Simulation summary

At the HSE06 on r²SCAN geometries level, an O atom (bonded to 1 Ga and 2 Zn at 1.80 to 1.95 Å) in gallium zinc oxide (amorphous, 1 Ga per 1 Zn) (non-defective cell, melt-quench realization 4) (remark: such values missed their lab check; a learned potential made the glass) shows a ¹⁷O quadrupole coupling constant (C_Q) of 5.48 MHz. At the B3LYP-D4/C-PCM level, TS2 for cleavage of the In–P bond of the InP model cluster In(OH)2(H2O)-PH2 by HF in water (1 further explicit water, etchant at 1 mol/L, a path on which the metal first binds the new group; at this point: In-F forms) shows an In–P(leaving group) distance of 2.568 Å, a magnitude of the imaginary vibrational frequency of 91 cm-1, an interatomic distance r(In-F) for the developing bond of 2.689 Å and an entering group–reaction centre–leaving group angle of 66 degrees. At the HSE level, O interstitial near the amorphous HfO2/amorphous InGa3Zn2O8 interface (1.0 Å into the amorphous InGa3Zn2O8 from interface 2, bonded to 1 Hf + 1 In + 2 O at charge +2, bonded to 2 Hf + 1 In at charge -2, Fermi level at the VBM of amorphous InGa3Zn2O8, against O2 molecules) (remark: one site in one model; not checked against measurements) shows a formation energy of the defect with charge q = +1 of -0.49 eV and a formation energy of the defect with charge q = 0 of 0.55 eV. According to r²SCAN+rVV10, a gain peak (mostly the symmetric C-H stretch of CH3 bonded to C) in the infrared difference spectrum (after less before, reacting groups only, field normal to the surface, 20 cm-1 line width) of the step O-H* + AlEt3 → O-AlEt2* + C2H6 on hydroxylated m-HfO2(-111) with 2.3 terminal and 2.3 bridging OH groups per nm² (cell covering 1.3 square nanometres) (remark: not checked against measurements; the product may have lower forms) has a ΔIIR gained per cell (equal-height single line) of 14 km/mol. At the PBE0-D3(BJ)//ωB97X-D3(BJ) level, the reactant complex of the gas-phase abstraction Ti(CH3CH(CH3)O)4 + CH3 → Ti(CH3CH(CH2)O)(CH3CH(CH3)O)3 + CH4 (spin multiplicity 2) (remark: not checked against measurements) shows a H(298 K) − ΣH(free reactants, 298 K) of -6.8 kJ mol⁻¹. According to HSE, Rh on Al's site in α-Al2O3 (R-3c) (charge -1, spin 1/2, about C1 symmetry, nucleus: O with 3 Al at 1.81 to 1.94 Å and 1 Rh at 2.03 Å, 2.03 Å from the atom with the most spin, mean of 2 alike) has a ¹⁷O Fermi contact term of -10.1 MHz, a ¹⁷O anisotropic HFCC A_aniso (A∥ = A_iso + 2A_aniso) of -2.14 MHz, a ¹⁷O quadrupolar coupling constant CQ of 2.74 MHz, an electric field gradient asymmetry parameter of 0.82, a Voronoi atomic spin population ρ of 0.008 electrons and an atomic s spin population ρs (PAW sphere) of 0.001 electrons. According to r²SCAN+rVV10, the band of the O-H stretch of weakly hydrogen-bonded OH bonded to Al and Si (one mode per cell) at the reacting site before the step Al-O-H* + Hf(NMe2)4 → Al-O-Hf(NMe2)3* + HNMe2 (earlier: AlMe3 monomer binds at O-H and loses Me as CH4, then H2O replaces the grafted group's Me with OH, releasing CH4 (twice)) on hydroxylated α-cristobalite SiO2(101) (single silanols, 4.9 OH/nm²) (cell covering 1.6 square nanometres) (remark: such values missed their lab check in r2SCAN+rVV10) has an ω_harm of 3592 cm-1 and a harmonic frequency with H replaced by D of 2615 cm-1. According to r²SCAN, a Ga atom (bonded to 5 O; 2.43 Å from the defect) at interstitial H (charge -1; as a hydroxyl; nearest metals Ga at 2.4 Å, Ga at 2.5 Å, Ga at 2.7 Å, Ga at 2.9 Å and Ga at 3.2 Å) in a-Ga2O3 (remark: not checked against measurements; a learned potential made the glass; metals trap two of the electrons; includes a lasting rearrangement of the glass; without the cell's charged background, about 0.2 eV higher per unit of positive charge; with the core hole its sign may differ) has an initial-state Ga 1s binding energy relative to the average for gallium in the defect-free film of -0.13 eV and a Ga 1s binding energy shift in the initial-state approximation, relative to the same atom without the defect of 0.56 eV. According to r²SCAN, an In atom (bonded to 6 O; 3.68 Å from the defect) at interstitial H (charge -1; as H on metal; nearest metals Ga at 1.6 Å, In at 2.1 Å, Ga at 2.8 Å, Ga at 2.8 Å and Ga at 2.8 Å) in indium gallium oxide (amorphous, 1 In per 2 Ga) (remark: such values missed their lab check, which had only other elements; a learned potential made the glass; usually not the lowest form at this charge; the sign means little, as η is near 1) has a QCC C_Q for In-115 of 121 MHz and a quadrupolar asymmetry parameter ηQ of 0.96. According to rev-vdW-DF2//r²SCAN+rVV10, the reaction Zn* + 2 F* + Si(CH3)3(OCH3)(g) → ZnF(OCH3)(g) + SiF(CH3)3(g) at the added Zn atom (originally bonded to 5 F) on ZnF2(110) carrying one additional ZnF2 formula unit (simulation cell with a 1.65 nm² cross-section parallel to the surface) (remark: r2SCAN+rVV10 missed its lab check on which materials etch) has an overall ΔE per removed atom of 1.61 eV. At the PBEsol at r²SCAN's lattice level, a complex of F replacing C and vanadium replacing Si in 4H-silicon carbide (#186) (4H polytype, charge state -1, point group Cs) shows a length of the defect's F-Si bond of 1.629 Å. According to RPBE on r²SCAN geometries, In_i in molybdenum mononitride (MoN) (#62) (remark: not checked against measurements; the perfect host can distort, which makes this less sure; it pushes an atom of Mo off its site) has a heat of solution of In from bulk indium of 10.43 eV. At the ωB97M-V/SMD//B3LYP-D4 level, the aqueous cleavage of the Si-Ge bond of Si(GeH3)(OH)2-GeH3 (a cluster model of SiGe) by HF2⁻ (2 further explicit waters, etchant at 1 mol/L, associative path) (remark: this method missed its lab check; ωB97M-V's barriers for Ge and SiGe are far above those from measured etch rates) shows a ΔG‡ component at 25 °C from the electronic energy in vacuum of -83.1 kJ mol⁻¹, a continuum solvation correction ΔΔG_solv to the free-energy barrier at 25 °C of 70.6 kJ mol⁻¹, a zero-point energy contribution to the Gibbs free energy of activation at 25 °C of 8.0 kJ mol⁻¹, a thermal enthalpy correction to ΔG‡ (excluding ZPE) at 25 °C of -0.1 kJ mol⁻¹ and an entropic contribution (−TΔS‡) to the Gibbs free energy of activation at 25 °C of 51.2 kJ mol⁻¹. At the HSE06 on r²SCAN geometries level, a Zn atom (bonded to 4 O; 1.93 Å from the defect) at an O vacancy (charge 0; the missing O was bonded to 1 In and 2 Zn; nearest metals Zn at 1.9 Å, Zn at 2.0 Å, Ga at 2.7 Å, In at 2.7 Å and Zn at 3.5 Å) in a-InGaZnO (In:Ga:Zn = 1:1:2) (remark: such values missed their lab check; a learned potential made the glass) shows a ⁶⁷Zn quadrupole coupling constant (C_Q) of 25.1 MHz. According to r²SCAN ΔSCF on r²SCAN+rVV10 geometries, a surface N atom (bonded to 4 Ta, and to Al of the adsorbate; 0.2 Å above the adsorbate-free surface's top heavy atom) beside intact adsorbed AlMe2Cl on bare cubic TaN(100), distorted (coverage 0.65 per nm²) (remark: its lab check passed, but had no case like this; the thin slab distorts; the surface is metastable, as it has a lower form; the slab is probably too thin, so it may be 0.4 eV off) has a N 1s binding energy (referenced to the Fermi level, calibrated to one measured line) of 397.78 eV, an EB(N 1s) − EB(substrate N 1s) of -0.65 eV, a N 1s XPS shift due to initial-state effects, measured from the substrate's own peak of -0.86 eV and a screening component of the substrate-referenced nitrogen 1s binding-energy shift of 0.21 eV. At the GGA-PBEsol level, an adsorbed F monomer on ML 1T-HfS2 (remark: not checked against measurements) shows an Ead, free-atom reference (negative for exothermic adsorption) of -3.093 eV. At the PBEsol with a finer k-mesh on r²SCAN+rVV10 geometries level, polar o-phase (Pca21) Hf0.5Zr0.5O2(001) with RuAl(110) top and bottom contacts shorted together (8 cation planes thick, ordered alloy, CsCl-type RuAl strained to fit the film, abrupt single-domain model, polarization counted from cubic fluorite, with 1/2 O removed and 1/2 F added for each outermost cation at its top interface) (remark: not checked against measurements) shows an energy difference between polarization states (up minus down) of -0.24 J m⁻². At the r²SCAN on HSE06 geometries level, Ta_Hf in HZO (HfZrO4) (#7) (polar orthorhombic phase, Hf and Zr in alternate (001) planes, charge -1, spin 1, about C1 symmetry, nucleus: Zr with 7 O at 2.05 to 2.33 Å, 3.36 Å from the atom with the most spin) (remark: hardly checked against measurements for such a metal; the isotropic part lacks core polarization; in a test radical the isotropic part was over 25% off the all-electron value) shows an axial hyperfine parameter b of ⁹¹Zr (defined by A∥ = a + 2b) of -0.51 MHz. At the rev-vdW-DF2 level, an ordered monolayer of the phosphonic acid C10H6F17O3P (R-PO(OH)2 → RPO3* + H2, R = 1H,1H,2H,2H-perfluorodecyl) on adsorbate-free Rh(111) surface (coverage 3.22 molecules nm⁻², 2 per surface cell) (remark: this kind of calculation missed its lab check) shows a z_max(molecules) − z_max(uncoated surface), excluding H atoms of 14.9 Å. At the r²SCAN level, an In atom (neighbours O at 2.13, 2.15, 2.16, 2.20 and 2.22 Å; H at 1.88 Å; nearest metal Ga at 3.08 Å; 1.88 Å from the defect) at an O vacancy holding two H (charge +2; as one H on metal and a hydroxyl; the missing O was bonded to 2 In and 1 Ga; nearest metals In at 2.0 Å, In at 2.1 Å, Ga at 2.8 Å, Ga at 3.0 Å and Ga at 3.4 Å) in a-InGaZnO (In:Ga:Zn = 3:2:1) (remark: not checked against measurements; a learned potential made the glass; without the cell's charged background, about 0.2 eV higher per unit of positive charge; with the core hole its sign may differ) shows an initial-state In 1s binding energy relative to the average for indium in the defect-free film of -0.01 eV and an In 1s binding energy shift in the initial-state approximation, relative to the same atom without the defect of 0.27 eV. At the LAK on r²SCAN geometries level, a Ga atom (neighbours O at 1.90, 1.93, 1.94 and 2.06 Å; H at 1.57 Å; nearest metal Ga at 3.04 Å; 1.57 Å from the defect) at an O vacancy holding one H (charge -1; as H on metal; the missing O was bonded to 1 In and 2 Ga; nearest metals In at 1.5 Å, Ga at 2.1 Å, Ga at 2.1 Å, In at 3.2 Å and Ga at 3.4 Å) in indium gallium oxide (amorphous, 2 In per 1 Ga) (remark: such values missed their lab check; a learned potential made the glass; the structure isn't a minimum in HSE06; it may ionize in a larger cell; metals trap two of the electrons, and in HSE06 such forms are almost never as stable as charge +1) shows a nuclear quadrupole coupling constant C_Q of ⁷¹Ga of -14.9 MHz and a quadrupolar asymmetry parameter ηQ of 0.36. At the LAK on r²SCAN geometries level, an H atom (neighbours Ga at 1.54 Å (which has 4 O); nearest O at 2.58 and 2.59 Å) at an O vacancy with one H 2.6 Å away (charge -1; as H on metal; the missing O was bonded to 3 Ga; the metals nearest to the vacant site are Ga at 1.4 Å, Ga at 1.6 Å, Ga at 2.2 Å, Ga at 3.4 Å and Zn at 3.4 Å) in amorphous Ga-Zn oxide (Ga:Zn = 2:1) (remark: such values missed their lab check, which had only other elements; a learned potential made the glass; metals trap two of the electrons) shows a C_Q(²H) of 0.081 MHz and a quadrupolar asymmetry parameter ηQ of 0.01. At the r²SCAN+rVV10 level, the band of the antisymmetric C-H stretch of CH2 bonded to C and O (3 modes per cell) at the reacting site after the step O-H* + Si(OEt)4 → O-Si(OEt)3* + EtOH on a-InGaZnO4 surface at a coverage of 6.9 OH/nm² (cell covering 1.2 square nanometres) (remark: such values missed their lab check in r2SCAN+rVV10; one small patch, and a learned potential made the glass; the product may have lower forms) shows a mean harmonic wavenumber weighted by IR intensity of 3048 cm-1, a Morse estimate of the anharmonic vibrational wave number of 2916 cm-1 and a harmonic frequency with H replaced by D of 2264 cm-1. At the r²SCAN+rVV10 on rev-vdW-DF2 geometries level, an ordered monolayer of the sulfonic acid C8H18O3S (R-SO3H → RSO3* + ½ H2, R = octyl) on adsorbate-free Pt(111) surface (coverage 5 molecules nm⁻², 1 per surface cell) (remark: this kind of calculation missed its lab check; such changes were mostly too negative; includes a rearrangement of the surface) shows a work-function modification Δϕ due to the coating of -2.41 eV.